Calculated properties

Crystal; Theory; Remark; Result
single-layer MoSi2N4 in contact with Pd (111); r2SCAN+rVV10; -; "unrelaxed work of separation 0.638 J/m²; spacing 2.753 Å; work function of the contact 5.304 eV; change of vacuum level on adding the sheet -1.098 eV"
TiGa3 (001) [I4/mmm] deposited on InN (11-20) [P63mc]; r2SCAN+rVV10; this method failed a lab check: work of separation; work of separation 2.32 J/m²
TiSi2/BP (110) contact; DFT (r2SCAN); -; interface energy 1.55 J/m²
BN (110) [F-43m] deposited on Ti (0001) [P63/mmc]; r2SCAN+rVV10; this method missed its lab check; static permittivity of the film along the normal 7.14
WNi4 on β-Ga2O3(100); r2SCAN with HSE06 band edges; this method failed its lab check; "electron barrier 0.39 eV; hole barrier 3.80 eV"
Fm-3m MnO(100) on Fm-3m PbSe(100); r2SCAN+rVV10; -; "work of separation 0.72 J/m²; shortest distance across 2.91 Å; interface dipole 0.03 eV"
InSe (0001) [P63/mmc]/NaYS2 (0001) [R-3m] heterostructure; r2SCAN+rVV10 with HSE06 band edges; -; "valence offset (film less substrate) -1.06 eV; conduction offset (film less substrate) -3.12 eV"
AlxGa1−xSb (x = 0.875)–InAs1−xSbx (x = 0.25) heterointerface, strained to Al0.875Ga0.125Sb (001); HSE06+SOC; -; "electron barrier from the first layer into the second -1.377 eV; hole barrier from the first layer into the second -0.037 eV; calculated first layer's gap 1.470 eV; calculated second layer's gap 0.056 eV"
β-(InxGa1−x)2O3 (x = 0.125)–β-(InxGa1−x)2O3 (x = 0.25) heterointerface, strained to β-In0.5Ga1.5O3 (001); a dielectric-dependent hybrid+SOC; -; "electron barrier from the first layer into the second -0.068 eV; calculated first layer's gap 4.500 eV; calculated second layer's gap 4.404 eV"
NbO (100) [Pm-3m] deposited on SiC (110) [F-43m]; r2SCAN+rVV10; this method failed a lab check: work of separation; work of separation 4.19 J/m²
YCu5/3C-SiC (110) contact; DFT (r2SCAN); -; interface energy 1.66 J/m²
V2AlC (0001) [P63/mmc] deposited on As2Se3 (010) [P21/c]; r2SCAN+rVV10; -; "shortest distance across 2.33 Å; interface dipole -0.24 eV"